First-principles data

According to r2SCAN, Y2NiRh3Ga4 in No. 115 has a mean atomic volume of 17 Å^3/atom.
According to r2SCAN shifted to the HSE06 gap, Sr3WN4 in C2/c has a n (E ∥ c, λ = 589 nm) of 2.29, a n(589 nm) for E ⊥ bc of 2.29 and a refractive index nb at 589 nm of 2.32.
According to r2SCAN, Ca3Au3Al in No. 12 has an unscreened intraband plasma energy of 3.42 eV, a lowest bare plasma energy over all polarisations of 2.38 eV, an energy of the lowest-lying plasmon of 9.24 eV, a Q_LSP (−ε′/ε″) at 633 nm of 0.96, an opaque-surface solar absorptance α_sol of 33 % and a luminous transmittance T_lum for a 10 nm thin film of 41 %.
According to r2SCAN, K2Mg2Nb4O13 in C2/m has an electron DOS mass mde of 6.9 m_0, an effective DOS Nc (T = 300 K) of 4.5e+20 per cm³, a spacing of the two lowest CBs of 0.94 eV, an effective mass of holes of 6.7 m_0, a mdh* of 8.6 m_0 and a 300 K effective density of valence-band states NV of 6.3e+20 per cm³.
According to r2SCAN, Ca8Pd2Au3 in No. 65 has a 450 nm reflectance of 55 %, a 550 nm reflectance of 65 %, a 633 nm reflectance of 73 % and a 650 nm reflectance of 73 %.
At the r2SCAN level, LaMg2Au4In in R-3m shows a λ_dip (reflectance) of 740 nm and a reflectance at the dip of 60 %.
According to r2SCAN+rVV10, ScHBr2 in No. 160 has a formation energy per atom of -1.5 eV/atom.
According to r2SCAN, alpha-Dy2S3 has an a-axis hole effective mass of 0.60 m_0, a hole effective mass along the c axis of 1.0 m_0 and a hole eff. mass (b direction) of 1.1 m_0.
According to r2SCAN+SOC, PbThV2O8 in No. 119 has an energy separation of the spin-split valence bands of 31 meV and a conduction-band spin splitting Δc of 0.00 meV.
According to r2SCAN, CaIrGaAl in No. 12 has an absolute value of eQV_zz/h at the gallium nucleus of 37.7 MHz, a highest Ga NQR frequency of 18.9 MHz, a Vzz(Al) of 3.82 ×10²¹ V/m², an asymmetry parameter of the electric field gradient at Al of 0.04, an absolute value of eQV_zz/h at the aluminum nucleus of 13.5 MHz and a highest Al NQR frequency of 4.06 MHz.
At the r2SCAN level, Rh5CuAl4 in No. 123 shows a bulk modulus K of 213 GPa.
According to r2SCAN+rVV10, Fr2CuVS4 in No. 70 has a 3d orbital population per Cu atom (occupied states) of 9.6, a band center ε_3d − E_VBM of occupied Cu states of -2.29 eV, a 3d orbital population per V atom (occupied states) of 3.8, a band center ε_3d − E_VBM of occupied V states of -2.81 eV, a 3p orbital population per S atom (occupied states) of 4.8 and a band center ε_3p − E_VBM of occupied S states of -2.62 eV.